First-principles data

Task: estimate the PET-OMat-S (machine-learned potential) result for Ru2NiCu5 [C2/m].
Answer: lowest Γ-point phonon frequency excluding acoustic modes (imaginary reported as negative) -78.50 cm-1

Q: What does PET-OMat-S (machine-learned potential) give for intermetallic Y4Au2InGa [R-3m, no. 166]?
A: The lowest Γ-point phonon frequency excluding acoustic modes (imaginary reported as negative) is 21.48 cm-1.

Task: estimate the DFT (r2SCAN) result for ordered In0.75Ga0.25P [Amm2, no. 38] (under biaxial strain of +0.75% in the (001) plane).
Answer: lowest Γ-point phonon frequency excluding acoustic modes (imaginary reported as negative) 57.09 cm-1

Q: What does DFT (PBEsol) give for BaSb5O8 [P4/m, no. 83]?
A: The lowest Γ-point phonon frequency excluding acoustic modes (imaginary reported as negative) is -81.97 cm-1.

Q: What does MACE-MPA-0 (machine-learned potential) give for ScMn2Ge4 [I4/mmm]?
A: The lowest Γ-point phonon frequency excluding acoustic modes (imaginary reported as negative) is 59.81 cm-1.

Task: estimate the MACE-MPA-0 (machine-learned potential) result for intermetallic Sc4IrCoPt2 [R-3m, no. 166].
Answer: lowest Γ-point phonon frequency excluding acoustic modes (imaginary reported as negative) 67.23 cm-1

Q: What does DFT (PBEsol) give for WSb4 [C2/c]?
A: The lowest Γ-point phonon frequency excluding acoustic modes (imaginary reported as negative) is 52.27 cm-1.

Q: What does DFT (PBEsol) give for intermetallic Ti4CoZn3 [P4/mmm, no. 123]?
A: The lowest Γ-point phonon frequency excluding acoustic modes (imaginary reported as negative) is 70.90 cm-1.

Task: estimate the MACE-MPA-0 (machine-learned potential) result for TlLuTe2 (thallium lutetium telluride) [P6_3/mmc, no. 194].
Answer: lowest Γ-point phonon frequency excluding acoustic modes (imaginary reported as negative) 24.48 cm-1

Task: estimate the DFT (PBEsol) result for WPdTe3Se [P3m1].
Answer: lowest Γ-point phonon frequency excluding acoustic modes (imaginary reported as negative) 26.77 cm-1

Q: What does PET-OMat-S (machine-learned potential) give for Pd2Si (palladium silicide) [Fm-3m, no. 225]?
A: The lowest Γ-point phonon frequency excluding acoustic modes (imaginary reported as negative) is 184.8 cm-1.

Q: What does DFT (PBEsol) give for Be3HgS4 (beryllium mercury sulfide) [P-43m, no. 215]?
A: The lowest Γ-point phonon frequency excluding acoustic modes (imaginary reported as negative) is 86.35 cm-1, the direction-averaged optical dielectric constant is 6.462, the long-wavelength index of refraction (isotropic average) is 2.542 and the ne − no is 0.000.